Formula  Space group  System  Method  Remark  Result
cubic Sc2O3  No. 206  defect pair of an Al-for-Sc substitution and the Sc vacancy  HSE  the host may rearrange around Al_Sc–v_Sc(+1)  (1+/0) thermodynamic transition level above the valence band edge 1.03 eV; (1+/0) thermodynamic transition level below the conduction band edge 4.66 eV
TaScO4  No. 30  Cl-for-O substitution, 4c (0.19, 0.21, 0.29)  HSE  further charges may be stable  (1+/0) thermodynamic transition level above the valence band edge 4.82 eV; (1+/0) thermodynamic transition level below the conduction band edge 0.42 eV
La3BO3N2  No. 62  O vacancy, 4c (0.4, 0.25, 0.42)  r2SCAN with HSE06 band edges  further charges may be stable  (2+/1+) thermodynamic transition level above the valence band edge 2.07 eV; (2+/1+) thermodynamic transition level below the conduction band edge 0.08 eV; (1+/0) thermodynamic transition level above the valence band edge 2.12 eV; (1+/0) thermodynamic transition level below the conduction band edge 0.03 eV
SrSb2F12  No. 2  Sb-on-Sr antisite defect  HSE  -  (3+/1+) thermodynamic transition level above the valence band edge 1.91 eV; (3+/1+) thermodynamic transition level below the conduction band edge 5.33 eV